Calculated properties

With r²SCAN, we obtain for the Th2TiAl3 (01-12) surface in No. 166 a surface energy σ of 1.52 J m-2.